Calculated properties

At the MACE-MPA-0 (machine-learned potential) level, IrPtNi2Si4 (space group Pm, No. 6) shows a volume of 14 Å³/atom.
At the PBE level, PbSrHfNbO6 (space group F-43m, No. 216) shows a volume of 14 Å³/atom.
At the PET-OMat-S (machine-learned potential) level, TiMoCSi (space group R3m, No. 160) (shear strain of +1.2% between the [11-20] and [1-100] directions) shows an energy relative to the unstrained cell of 0.348 meV/atom and a shear stress of 0.715 GPa.
At the PBE level, Cu2SnBi (space group P-6m2) shows a resistivity times mean free path, ρλ (along c) of 12.02 10⁻¹⁶ Ω m².